Computed values

Pt2In3 (P-3m1), Sn substituting for In (11-fold site), 1 in 18 by HSE06 => density of states within about 0.4 eV of the Fermi level 0.212 states/eV per atom
tetragonal La3YGa4 intermetallic (P4/mmm), neutral antisite La on the Y sublattice (La_Y), 32-site supercell by HSE06 => density of states within about 0.4 eV of the Fermi level 0.394 states/eV per atom
orthorhombic TaPt2 intermetallic (Immm), neutral H in an interstitial position (H_i), 27-site supercell by AM05 => density of states within about 0.4 eV of the Fermi level 0.494 states/eV per atom
tetragonal Zr2MnIr2NiAl2 (P-4m2), Ta on the Zr site (Ta_Zr), site fraction 1/8 by HSE06 => density of states within about 0.4 eV of the Fermi level 0.262 states/eV per atom
tetragonal manganese platinum germanide Mn2PtGe (P4/mmm) by optB88-vdW => density of states within about 0.4 eV of the Fermi level 0.855 states/eV per atom, spin polarisation near the Fermi level -32.35 %, largest spin moment on one atom 3.018 μB
Y3Ta6ON11 (Cm), middle pair by HISS => density of states within about 0.4 eV of the Fermi level 0.139 states/eV per atom
tetragonal zirconium platinum arsenide ZrPt5As (P4/mmm), neutral Zr vacancy (V_Zr), 28-site supercell by HSE06 => density of states within about 0.4 eV of the Fermi level 0.193 states/eV per atom
L12 Pt3In (Pm-3m) by WC => density of states within about 0.4 eV of the Fermi level 0.715 states/eV per atom